DFT results

Task: estimate the DFT-PBEsol result for a Ru atom occupying a Pt lattice site in RhPtNiGa [F$\bar{4}$3m] (substituted fraction x = 1/8).
Answer: energy of substitution 0.8 eV

Task: estimate the DFT-r2SCAN result for Rb$_4$AuBr$_3$ [Cmmm].
Answer: a-axis length 9.829 angstrom, length of lattice vector b 13.88 angstrom and lattice constant c 4.897 angstrom